Simulation summary

formula, system, functional, remark, result
the gas-phase dissociative ionization e⁻ + Ti(allyl)Cl3 → TiCl3 + allyl⁺ + 2 e⁻, -, ωB97M-V//ωB97X-D3(BJ), not checked against measurements, thermochemical threshold energy at 0 K 9.65 eV
gaseous TaH(OEt)4, -, PBE0-D3(BJ), -, Ta-H distance (centre to ligand) 1.783 Å; Ta-O distance (centre to ligand) 1.890 Å; intrinsic atomic orbital charge on the central Ta 1.64 e; Bader charge on the central Ta 2.82 e
a free-standing (110) film of 12 cation layers cut from tetragonal (P42/nmc) ZrO2, "indexed on a 3.6 × 3.6 × 5.2 Å cell, bare", r²SCAN+rVV10, not checked against measurements; it may have no barrier to the lower form; only metastable; the k-mesh can miss a band edge, "electron affinity (from the bulk band edge, mean of both faces) 3.46 eV"
clean W(110), "F atom (in F3Si; bonded to Si) of reacted SiF4 (split into F3Si (on W) and F (on W)), adsorbed at a surface density of 0.88 × 10¹⁴ per cm²", RPBE ΔSCF on r²SCAN+rVV10 geometries, not checked against measurements; other products may be lower, "core-level F 1s binding-energy shift (relative to F bonded to Si in gaseous SiF4, after adding the adsorbate-free surface's work function) -3.86 eV"
gas-phase reaction GeBr3 → GeBr2 + Br, -, ωB97M(2)//PBE0-D3(BJ), -, bond dissociation enthalpy at 298 K 139.4 kJ/mol
a free-standing (11-20) film of 10 cation layers cut from wurtzite (P63mc) ZnO, "in-plane lattice relaxed, with areas as cut, bare", one-shot HSE06 on r²SCAN+rVV10 orbitals and geometries, not checked against measurements; the k-mesh can miss a band edge, ionisation energy (mean of both faces) 7.31 eV; electron affinity (mean of both faces) 4.54 eV; computed band gap (counting any surface states) 2.77 eV
reactant complex of the gas-phase reaction Al(CH3CH(CH3)O)(CH3)2 + HOSiH2OSiH2OH → Al(OSiH2OSiH2OH)(CH3CH(CH3)O)(CH3) + CH4, singlet; path: direct proton transfer from the second OH; second reactant: a molecular model of a pair of neighbouring silanols; surface modeled: silica, r²SCAN-D4//ωB97X-D3(BJ), not checked against measurements, enthalpy at 298 K relative to the separated reactants -123.1 kJ/mol
"hydroxylated α-cristobalite SiO2(101) (single silanols, 4.9 OH/nm²)", "N atom (in C2H6NSi; bonded to 2 C and Si; accepting an H bond from O) of the adsorbed product of the step O-SiH(NMe2)2* → O-SiH(NMeCH2)* + HNMe2 (earlier: SiH(NMe2)3 binds at O-H and loses NMe2 as HNMe2), adsorbed at a surface density of 0.61 × 10¹⁴ per cm²", r²SCAN on r²SCAN+rVV10 geometries, the product may have lower forms, "Bader charge of N (ground state) -1.43 e; Bader charge of N (with the core hole, counting its charge) -1.25 e; adsorbate's gain of Bader electrons with the core hole (which overstates the charge transfer) 0.15"